Crystal, Space group, System, Method, Computed bandgap [eV], expt.
cubic Ta4NbTi, "F-43m, No. 216", in the unit cell of TiNbCr4, HSE06 hybrid DFT, 0.00, -
cubic AlN, "F-43m, No. 216", +0.75% strain applied along the [111] axis, PBE0, 5.26, "unstrained AlN (zincblende, F-43m): band gap = 5.34 eV"
rhombohedral ordered BaS0.25Se0.75, "R-3m, No. 166", in the unit cell of Pb4SSe3, r2SCAN meta-GGA, 1.94, -
hexagonal CuPd2, "P63/mmc, No. 194", -, r²SCAN-L, 0.00, -
orthorhombic PdRb2S2, "Immm, No. 71", +0.5% strain applied along the [100] axis, WC, 1.00, -
Ti2BP, P63/mmc, -, r2SCAN meta-GGA, 0.00, -
triclinic GaAlZn3CdAg2S8, "P1, No. 1", -, BLYP+D3, 1.83, -
orthorhombic Cu3Ba2S5, "Cmmm, No. 65", +1% biaxial strain parallel to (001), N12, 0.00, -